DFT results

We ran PBEsol+DMFT on RuWO5 in Amm2 (under -0.75% of biaxial strain in the (100) plane (on the ordered crystal's own axes)) and found that its largest lasting moment of a d shell in the paramagnet is 0.207 μB and its largest instantaneous moment of a d shell is 1.544 μB.

When Hf4Ti4C5 in R3m, No. 160 is calculated with PET-MAD-S 1.6 (machine-learned potential), the formation energy is -0.9 eV per atom.

We ran HSE06 on the (10-10) Ni7Cu2 surface in P-62m, No. 189 (11.7 Å film) and found that its computed band gap is 0.0 eV.

We ran r²SCAN on TiNi2Al in Fm-3m and found that its lattice constant a is 5.846 Å, its density is 6.390 g/cm³, its mean distance to the nearest neighbour is 2.532 Å and its mean distance from Ni to its 8 nearest neighbours is 2.532 Å. When it is measured, a = 5.87 Å (Cu2AlMn type (L21)) and the density is 6.38 g/cm³ (DO3).

When a neutral As monovacancy (VAs) in YAsTe in P4/nmm, No. 129 (48-atom cell) is calculated with vdW-DF3-opt2, the density of states within about 0.4 eV of the Fermi level is 0.356 states/eV per atom.

We ran r²SCAN on a neutral Hg-on-Ir antisite in Ir2HgO6 in P-31m (27-atom cell, from the pure elements) (remark: doubtful) and found that its formation energy is 3.7 eV.

When an In-on-Ga substitution (InGa) in La5Ga2 in C2/c, No. 15 (1 in 8) is calculated with HSE06, the substitution energy is 0.0 eV.

When a neutral S monovacancy (v_S) (next to 2 Mo and 1 V) in a sheet of VMoNbS6 (27-atom cell) is calculated with PBEsol, the work function is 5.7 eV.

We ran PET-MAD-S 1.6 (machine-learned potential) on BaIrGe in P213, No. 198 and found that its longitudinal speed of sound in a polycrystal is 3.567 km/s, its transverse speed of sound in a polycrystal is 1.646 km/s and its elastic Debye temperature is 187.2 K.

When MgAlScCd in I4/mmm is calculated with LAK (remark: doubtful: it includes the strain energy of another functional's geometry), the energy of mixing from Mg2ScCd and Al2ScCd in the I4/mmm structure is 37.74 meV/atom.

We ran PBEsol on a neutral S vacancy (site 2 of 4) in CsVP2S7 in C2 (33-atom cell, from the pure elements) and found that its formation energy is 1.1 eV.

We ran LDA on MgLiCuSiSTe3 in P1, No. 1 and found that its volume is 25 Å³ per atom.

We ran r²SCAN on GaAl2As3 in Pmn21, No. 31 (remark: doubtful) and found that its mean electron effective mass is 0.33 electron masses.

We ran r²SCAN on a Ga-on-Al substitution (GaAl) (4-fold site) in La2PdAl2 in C2/m, No. 12 (1 in 12) and found that its substitution energy is -0.2 eV.

When PtNi2Si4 in R-3m is calculated with r²SCAN, the volume is 14 Å³ per atom.

When Ca2Cu3AlSn4 in P-4m2, No. 115 is calculated with SG4, the density of states within about 0.4 eV of the Fermi level is 0.271 states/eV per atom.

We ran r2SCAN+SOC on a P-on-Se substitution (PSe) (site 2 of 2) in Ti3S4Se2 in P3m1, No. 156 (1 in 8) (remark: doubtful: it includes the strain energy of another functional's geometry) and found that its substitution energy is 1.9 eV.

We ran r²SCAN on the (110) NbRu2Al surface in P4/mmm, No. 123 (4.4 Å film) and found that its density of states within about 0.2 eV of the Fermi level is 0.963 states/eV per atom.

When a two-dimensional (2D) nanosheet of HfSeTe in Pm, No. 6 (1 layer) is calculated with r2SCAN+D3(BJ), the mean distance to the nearest neighbour is 2.742 Å, the height between the outermost atoms is 3.641 Å, the lattice constant a is 3.867 Å and the lattice constant b is 6.691 Å.

We ran HSE06 on a neutral Si vacancy in a sheet of SiTe2 (24-atom cell) and found that its height between the outermost atoms is 4.291 Å, its mean outward shift of the defect site's first shell of neighbours is -0.289 Å and its largest shift of a host atom is 1.165 Å.

We ran PET-OMat-S (machine-learned potential) on HfTiNbSi6 in Imm2 and found that its lowest optical phonon at the zone centre (negative if imaginary) is 101.0 cm⁻¹.

We ran HSE06 on a Ga-on-Al substitution (GaAl) in Y3CuAl3Si2 in P31m, No. 157 (1 in 9) and found that its density of states within about 0.4 eV of the Fermi level is 0.324 states/eV per atom.

When TlGeSbBr6 in P312, No. 149 is calculated with HISS, the computed band gap is 3.0 eV.

When DyCuAs2 in P4/nmm, No. 129 is calculated with r²SCAN, the net magnetic moment is 1.2 μB per atom.

We ran PBEsol on Ti6PdAu in Pm-3, No. 200 and found that its density of states within about 0.4 eV of the Fermi level is 1.200 states/eV per atom.

We ran SOGGA on the (100) WTiO4 surface in P21212, No. 18 (4.6 Å film) (remark: doubtful: it includes the strain energy of another functional's geometry) and found that its surface energy is 1.3 J/m².

We ran HSE06 on the (100) La5In3 surface in I4/mcm, No. 140 (12.7 Å film) and found that its work function is 3.3 eV.

When an As-on-S substitution (AsS) (site 1 of 6) in NbWMoS6 in P3m1, No. 156 (1 in 24) is calculated with HSE06+D3(BJ), the density of states within about 0.4 eV of the Fermi level is 0.192 states/eV per atom.

We ran AM05 on a neutral native Se interstitial (Se_i) in Co4AgSe8 in I-4m2, No. 119 (26-atom cell) and found that its density of states within about 0.4 eV of the Fermi level is 0.574 states/eV per atom.

We ran PBEsol on the (001) ScNbGe surface in I4/mmm, No. 139 (14.8 Å film) and found that its surface energy is 1.1 J/m².

We ran PET-MAD-S 1.6 (machine-learned potential) on TiVGe in Pnma, No. 62 and found that its bulk modulus is 142 GPa.

When Bi substituting for Zn (site 1 of 2) in MgCdZn2Se4 in P3m1 (1 in 8) is calculated with TASK, the computed widest gap near the Fermi level is 1.059 eV and the computed gap between filled and empty levels is 0.652 eV.